Simulation summary

[r2SCAN+rVV10] unsupported 8-cation-layer HfO2 (010) slab cleaved from the monoclinic P21/c phase, bare (remark: the same calculation in HSE06 missed its lab check; the k-mesh can miss a band edge): ionization energy from the bulk VBM averaged over both surfaces = 8.26 eV